{"formula": "low-density amorphous InGaZnO4 (4.75 g/cm³)", "case": "In atom (bonded to 4 O at 2.06 to 2.12 Å), no defects, quench #8", "xc": "LAK on r2SCAN geometries", "remark": "such values missed their lab check, which had only other elements; a learned potential made the glass", "quadrupole coupling C_Q of ¹¹⁵In [MHz]": -202}
{"formula": "α-cristobalite SiO2(101) with 2.4 OSiMe3 and 2.4 OH per nm²", "case": "surface O atom (bonded to H and Si, and to Zr of the adsorbate; 3.4 Å below the adsorbate-free surface's top heavy atom) beside intact adsorbed ZrCl4, coverage 0.61 per nm²", "xc": "r2SCAN on r2SCAN+rVV10 geometries", "remark": "one of several forms of this termination", "Bader charge of O (ground state) [e]": -1.47, "Bader charge of O (with the core hole, counting its charge) [e]": -0.92}
{"formula": "bond scission of adsorbed NBN that gives BN* and N* on iridium (111)", "xc": "harmonic transition-state theory on rev-vdW-DF2", "remark": "this method missed its lab check on barriers", "log10 of the forward rate constant in s⁻¹ (200 °C)": 3.3, "log10 of the forward rate constant in s⁻¹ (300 °C)": 4.9, "log10 of the forward rate constant in s⁻¹ (400 °C)": 6.1, "log10 of the backward rate constant in s⁻¹ (300 °C, per site at unit coverages)": 0.7}
{"formula": "CH* on Ru(0001) at a CH precoverage of 9.8 nm⁻²", "case": "1.02 nm² surface supercell", "xc": "rev-vdW-DF2", "shortest bond from adsorbate C to surface Ru [Å]": 1.98, "C-H bond length within the adsorbate [Å]": 1.10}
{"formula": "hydroxylated m-HfO2(-111) slab with 2.3 singly coordinated and 2.3 bridge-bonded OH groups per nm² of surface", "case": "surface O atom (bonded to 2 Hf, and to C of the adsorbate; 0.5 Å below the adsorbate-free surface's top heavy atom) beside intact adsorbed hexafluoroacetylacetone (enol), surface coverage 0.76 nm⁻²", "xc": "r2SCAN on r2SCAN+rVV10 geometries", "remark": "at best metastable, as a reacted form is lower; a bond of the surface opens", "Bader charge of O (ground state) [e]": -1.26, "Bader charge of O (with the core hole, counting its charge) [e]": -0.74}
{"formula": "AlClI3 on Al-terminated γ-TiAl(110)", "xc": "rev-vdW-DF2", "remark": "this method missed its lab check; a bond is so stretched that an adsorbate may be little more than its pieces", "formation energy (against Al(s), HCl(g), HI(g) and H2(g)) [eV]": -5.87}
{"formula": "a 5-atom Cu cluster on Si(100)-(2×1), with one Cl on each dimer atom", "case": "unreacted with the surface", "xc": "r2SCAN+rVV10", "remark": "this method missed its lab check; an atom lies within the surface; rests on an intact structure that is metastable against reacting with the surface", "energy of the heaped or upright form less the flat-lying form [eV]": -0.16}